Simulation summary

With optB88-vdW, we obtain for TiNbMoAl5 [P4/mmm] a density of electronic states g(E) within roughly 0.2 eV on either side of the Fermi level of 0.630 states/eV per atom. Calculations on PbCaO2S [P4mm, no. 99] with PBEsol yield a cell volume per atom of 18 Å³ per atom. Calculations on SnGeO4 [I-4m2, no. 119] (at p = 5 GPa) with r²SCAN (remark: doubtful: two programs disagree under PBEsol) yield a mean κ_lat (T = 300 K) of 15.08 W/mK, a c-axis κ_lat at 300 K of 12.34 W/mK and an orientation-averaged phonon thermal conductivity at 300 K for isotopically pure material of 15.32 W/mK. Calculations on HgBa2O2Br2 [C2/m, no. 12] with SevenNet-l3i5+D3(BJ) (machine-learned potential) yield a wavenumber of the lowest-lying optical phonon at the Brillouin zone centre (negative if imaginary) of 60.61 cm⁻¹.